## MoO2I2 on NH/Mo(110) at a precoverage of 10.7 NH/nm², 1.12 nm² cell
optB88-vdW//rev-vdW-DF2 results
remark: the same calculation in rev-vdW-DF2 missed its lab check on clean surfaces; the layer rearranges into a higher form than its reference, and a lower one may exist
adsorption energy (negative if bound): -2.99 eV

## ScCp2Cl adsorbed on Al/Sc-terminated Al3Sc(111) precovered with 10.3 Sc per nm², 2.03 nm² cell
optB88-vdW//rev-vdW-DF2 results
remark: the same calculation in rev-vdW-DF2 missed its lab check on clean surfaces; the program warned about an electronic state; an adsorbed state may be short-lived; it may split as it lands
adsorption energy (negative if bound): -3.41 eV

## SiHMe3 adsorbed on fluorinated rutile SnO2(110), with 4.7 terminal F and 4.7 bridging F per nm², coverage 0.78 per nm², intact
rev-vdW-DF2//r²SCAN+rVV10 results
remark: not checked against measurements; depends on the slab's thickness; at best metastable, as a reacted form is lower in r2SCAN+rVV10
adsorption energy (negative if bound): -0.44 eV

## Ti(CH3)2Cp2 adsorbed on Si/Ti-terminated Ti5Si3(0001)
r²SCAN+rVV10//rev-vdW-DF2 results
remark: the same calculation in rev-vdW-DF2 missed its lab check; run without spin, with rev-vdW-DF2's change with spin added; the program warned about an electronic state
adsorption energy (negative if bound): -1.92 eV
formation energy (against Ti(s), CH4(g) and H2(g)): 10.82 eV